Computed values

## interstitial hydrogen in amorphous indium silicon zinc oxide (In:Si:Zn = 3:1:2), mean over sites, E_F = E_c, versus ½H2
HISS results
remark: a learned potential made the glass; not checked against measurements
formation energy at charge +1: -0.36 eV
q = -1 formation energy (hydride-only data for q = -1): 0.52 eV

## anatase TiO2 (I41/amd), Y on Ti's site, charge 0, spin 1/2, about C2v symmetry, nucleus: O with 3 Ti at 1.91 to 2.00 Å, 2.67 Å from the atom with the most spin, mean of 4 alike
PBEsol on HSE06 geometries results
remark: a lower, rearranged state exists
¹⁷O isotropic hyperfine coupling constant: -7.69 MHz
anisotropic ¹⁷O hyperfine coupling constant b (A∥ = a + 2b): -10.2 MHz
Voronoi atomic spin population ρ: 0.064 electrons

## cleavage of hydrogen from surface-bound C2H4, with CH2CH and H both staying adsorbed, on Ni2Al3(10-11) terminated by aluminum
optB88-vdW//rev-vdW-DF2 results
remark: the same calculation in rev-vdW-DF2 missed its lab check
forward activation barrier from the adsorbed reactant: 1.36 eV
apparent activation barrier, referenced to the gas-phase reactant: -0.35 eV

## clean Ta(110), C atom (in CO; bonded to O, and to 4 Ta of the surface) of the adsorbed product of the step Mo(CO)6 → Mo(CO)5* + CO*, adsorption density 0.81 nm⁻²
r²SCAN ΔSCF on r²SCAN+rVV10 geometries results
remark: its lab check passed, but had no case like this; the product may have lower forms
C 1s core-level binding energy relative to E_F (calibrated against one experimental peak): 284.06 eV

## TiN (titanium nitride) (#225), (332)-oriented surface, unreconstructed, vicinal to Ti-terminated (111), lowest-energy step-edge termination (PBEsol, midway chemical potentials), least-coordinated atom Ti with 3 neighbours, 0.67 excess N atoms per period relative to bulk and terraces
PBEsol results
remark: not checked against measurements
E_vac − E_F: 4.32 eV
lab value: TiN (Fm-3m): work function 4.5 eV (approximate value)

## amorphous In-Zn oxide (In:Zn = 1:2), O atom (bonded to 3 In and 1 Zn; 3.29 Å from the defect) at an O vacancy (charge +2; the missing O was bonded to 1 In and 3 Zn; nearest metals Zn at 2.3 Å, In at 2.4 Å, Zn at 2.8 Å, Zn at 2.9 Å and Zn at 3.0 Å)
r²SCAN results
remark: such values missed their lab check; a learned potential made the glass
¹⁷O NMR quadrupolar coupling parameter C_Q: -2.69 MHz
η_Q: 0.71

## the reaction TiI4(g) + 4 SiH2Cl2(g) → TiSi2(s) + SiCl2(g) + SiI2(g) + 6 HCl(g) + 2 HI(g)
CCSD(T) with measured sublimation enthalpies and rev-vdW-DF2's formation energy of the solid results
Δ_rH(298 K): 8.18 eV

## beta-Si3N4 (P63/m), Ta on Si's site
DD-RSH-CAM results
remark: this method missed its lab check
upper limit of the stable charge-state range: 1 e

## CH3C(CH2)CH3/Mo3Si(110) (Si-terminated, Si precoverage 14.8 nm⁻²), supercell area of 1.35 nm²
rev-vdW-DF2 results
remark: the surface itself rearranges; the layer rearranges into a higher form than its reference, and a lower one may exist; an adsorbed state may be short-lived; the layer has a lower arrangement that the search missed
minimum bond length from adsorbed-species carbon to surface silicon: 1.92 Å
maximum C–C bond distance in the adsorbate: 1.55 Å

## single Mg adatom on monolayer MoTe2
rev-vdW-DF2 results
remark: the same calculation in r2SCAN+rVV10 missed its lab check on barriers
E_a for hopping along the fast-diffusion direction: 0.046 eV

## polar o-phase (Pca21) HfO2 (010) film with 6 layers of metal ions and vacuum on both sides, polar axis ∥ c, double-sided H2O adsorption at 2 per 26 Å² per face
LDA on r²SCAN+rVV10 geometries results
remark: the same calculation in r2SCAN+rVV10 missed its lab check; the bare film is only metastable
total-energy change on adsorption per H2O added to the pristine slab (negative if stabilizing): -2.158 eV

## wurtzite aluminum nitride (#186), Be_Al–Zn_Al pair, charge -1, spin 1/2, about Cs symmetry, nucleus: N with 3 Al at 1.85 to 1.86 Å and 1 Zn at 1.96 Å, 3.32 Å from the atom with the most spin
HSE06 results
spin-up minus spin-down p occupation in the atom's PAW sphere: 0.025 electrons